DFT results

[DD-r²SCANH] Cs3GaF6 [P-1]: theoretical band gap = 11.38 eV